Calculations on a free-standing (001) film of 6 cation layers cut from monoclinic (P21/c) ZrO2 (2×1 cell, bare, doped with 1 Al for Zr and 1 interstitial H per 54 Å² cell, dopants in the outermost cation layer) with LDA on r2SCAN+rVV10 geometries (remark: not checked against measurements; includes a lasting rearrangement of the host) yield a solution energy (taking up corundum and H2O and giving off monoclinic ZrO2) of -0.817 eV per Al and a change on doping in the vacuum-level step (face near the dopants minus far face) of -0.60 eV. With DFT (r2SCAN), we obtain for H interstitial in an amorphous In-Ti mixed oxide (In:Ti = 5:1 by moles of metal) (E_F at the CBM, referenced to ½H2) (remark: a learned potential made the glass; not checked against measurements; single trapped electrons weren't searched, and may be lower in hybrids) a standard deviation over samples of the formation energy at the most stable site (charge +1) of 0.18 eV and a standard deviation over samples of the formation energy at the most stable site (charge -1, counting only the hydride at -1) of 0.11 eV. With PBE0-D3(BJ)//ωB97X-D3(BJ), we obtain for the gas-phase dissociative electron attachment e⁻ + Cu(nacnac)(NH3) → Cu(NH3)⁻ (as loosely held pieces) + nacnac (nacnac: N,N'-dimethyl-2,4-pentanediiminato) (remark: not checked against measurements) a thermochemical threshold energy at 0 K of 2.80 eV. Calculations on the reaction Nb-O + H2S → Nb-SH + H-O of one molecule with one Nb-O bond in amorphous Nb2O5 (at one 3.39 Å bond picked for a low transition state, with the attacked Nb bonded to 5 O, and the leaving O to 2 Nb at angles of 113° and 134° to the bond) with r2SCAN+rVV10 (remark: a learned potential made the glass; other bonds change too; rough, as the saddle's unstable mode wasn't resolved; the attacked bond doesn't fully break; a higher saddle may lie on the way; counted from a lower form of the glass) yield a zero-point correction to the transition-state energy (relative to the free gas and the empty glass) of 0.04 eV. Calculations on substitutional Ga on the Si site at the C-core 90° Shockley partial in CSi in No. 216 (Burgers vector 1/6⟨112⟩, line along ⟨110⟩, glide plane (111), core structure: glide set, with the double-period reconstruction, one defect per 12.3 Å of line) with HSE06 on r2SCAN geometries (remark: the same calculation in r2SCAN missed its lab check in Si) yield a binding energy to the dislocation (positive if they attract, charge -1) of 0.53 eV and a binding energy to the dislocation (positive if they attract, charge 0) of 0.98 eV. Calculations on a Zn atom (bonded to 5 O; 3.68 Å from the defect) at an O vacancy (charge +2; the missing O was bonded to 2 In, 1 Ga and 1 Zn; nearest metals In at 2.4 Å, In at 2.5 Å, Ga at 2.6 Å, Zn at 2.9 Å and Zn at 3.0 Å) in amorphous oxide with a metal composition of In:Ga:Zn = 3:2:1 with DFT (r2SCAN) (remark: not checked against measurements; a learned potential made the glass; without the cell's charged background, about 0.2 eV higher per unit of positive charge; with the core hole its sign may differ) yield an initial-state Zn 1s binding-energy shift (relative to its element's mean in the defect-free film) of -0.01 eV and an initial-state Zn 1s binding-energy shift (relative to the same atom without the defect) of 0.03 eV. With hybrid DFT (HSE06), we obtain for H_i-Zr_Y in cubic O3Y2 (charge -1, spin 1/2, on the Y site with 6 O at a mean 2.28 Å, about C1 symmetry, nucleus: O with 1 Zr at 2.15 Å and 3 Y at 2.26 to 2.36 Å, 2.15 Å from the atom with the most spin) a principal ¹⁷O hyperfine value (smallest in size) of -3.80 MHz, a principal ¹⁷O hyperfine value (middle in size) of -3.92 MHz, a principal ¹⁷O hyperfine value (largest in size) of -15.4 MHz and a core-polarization part of the isotropic ¹⁷O hyperfine coupling of 2.04 MHz. With r2SCAN-D4/SMD//B3LYP-D4, we obtain for the aqueous reaction CH3C(O)OOH + GeF(OH)(GeH3)2 → CH3COOH + GeF(OH)(GeH3)(OGeH3) (undissociated molecules at 1 mol/L in pure water, no explicit solvent) (remark: checked against only a few measurements) a Gibbs energy of reaction at 25 °C of -363.9 kJ/mol. Calculations on a Ni atom (in C5H5Ni; bonded to 5 C, and to O of the surface) of the adsorbed product of the step O-H* + NiCp2 → O-Ni(C5H5)* + CpH on α-cristobalite SiO2(101) with 4.9 single silanols per nm² (coverage 0.61 per nm²) with r2SCAN ΔSCF on r2SCAN+rVV10 geometries (remark: its lab check passed, but had no case like this; its calibration, in a metal, may not carry over; the product may have lower forms; less sure, as electrons probably drifted into a level that the hole pulls down; about the mean of a spin-split line; functionals disagree widely; less sure for a transition metal in a compound) yield a core-level Ni 2p3/2 binding energy (from the vacuum level of the adsorbate-free surface, calibrated to one measured line) of 860.60 eV. With rev-vdW-DF2//r2SCAN+rVV10, we obtain for the reaction NH3(g) + CH3* → NH2* + CH4(g) (exchange with a surface group; the molecule's H atom bonds to the surface group's C atom, and the rest of the molecule stays on the surface) at a surface Ga atom on otherwise H-terminated GaN(0001) under −1.5% in-plane strain (θ(H) = 3/4, H adsorbed on a neighbouring Ga atom, in-plane cell area 1.02 nm²) (remark: not checked against measurements; includes a rearrangement after desorption) a desorption energy of the gaseous product of -0.25 eV. With r2SCAN+rVV10, we obtain for the band of the antisymmetric deformation of CH3 bonded to Si (mixed with the antisymmetric deformation of CH3 bonded to Ru and Si; 2 modes per cell) at the reacting site after the step SiHMe3 → SiMe3* + H* on clean (0001) surface of ruthenium (cell covering 1.0 square nanometres) (remark: not checked against measurements; the product may have lower forms) an infrared intensity (per cell, field normal to the surface) of 0.5 km/mol. Calculations on the ligand transfer F* + HI → I* + HF, which hands I to a top Li atom (originally bonded to 5 F) on LiF(100) (1.18 nm² cell) with r2SCAN+rVV10 (remark: this method missed its lab check on barriers; a higher saddle may lie on the way; no saddle was found; the ligand ends on another atom) yield an overall barrier (largest rise from any state to a later one, desorption included) of 0.74 eV.